## CaNbO2N (space group Pmc21)
HSE06 results
calculated band gap: 2.77 eV
measured: CaNbO2N (perovskite, Pnma): band gap = 2.0 eV